Simulation summary

We ran DFT-HSE06 on substitutional scandium on the hafnium site in HfO2 (No. 29) (charge +1, spin 1, about C1 symmetry, nucleus: O with 3 Hf at 2.06 to 2.16 Å, 2.67 Å from the atom with the most spin) (remark: a lower, rearranged state exists; the electron may be partly the host's own) and found that its net p spin on the atom (in its PAW sphere) is 0.037 electrons.
We ran DFT-r2SCAN on a free-standing 3 nm thick (010) film of NiSi (Pnma) (18 atomic layers, with 3.5 N atoms/nm² adsorbed in an ordered layer on the top face) and found that its relaxed interlayer spacing (layers 1 and 2 from the top) is 1.629 Å, its relaxed interlayer spacing (layers 2 and 3 from the top) is 1.665 Å and its relaxed interlayer spacing (layers 3 and 4 from the top) is 1.667 Å.
We ran HSE06 on r2SCAN geometries on an In atom (bonded to 6 O at 2.08 to 2.54 Å) in amorphous InGaZnO_x (In/Ga/Zn molar ratio 3/2/1) (quenched, defect-free, sample ID 8) (remark: such values missed their lab check, which had only other elements; a learned potential made the glass) and found that its quadrupole coupling C_Q of ¹¹⁵In is 287 MHz.
We ran HSE06 ΔSCF on r2SCAN+rVV10 geometries on a C atom (in C4H12HfN2; bonded to 3 H and N; C-N 1.46 Å) of the adsorbed product of the step Hf(NMe2)3* → Hf(NMe2)2* + NMe2* (earlier: Hf(NMe2)4 dissociates at its bond to NMe2) on ZnO(10-10) (wurtzite, clean surface) (coverage 0.75 × 10¹⁴ cm⁻²) (remark: not checked against measurements; bonds had lengthened beforehand, which the equation doesn't show; the product may have lower forms) and found that its core-level C 1s binding-energy shift (relative to C bonded to 3 H and N in gaseous Hf(NMe2)4, a mean over 8 such atoms) is 0.29 eV.